First-principles data

Task: estimate the PBEsol on HSE06 geometries result for N on O's site next to N on O's site in wurtzite ZnO (P63mc) (charge -1, spin 1/2, about Cs symmetry, nucleus: Zn with 1 N at 1.93 Å and 3 O at 2.00 to 2.01 Å, 1.93 Å from the atom with the most spin, mean of 2 alike) (remark: the isotropic part lacks core polarization).
Answer: a_iso(⁶⁷Zn) -13.6 MHz and b(⁶⁷Zn) (hyperfine convention A∥ = a + 2b) -1.65 MHz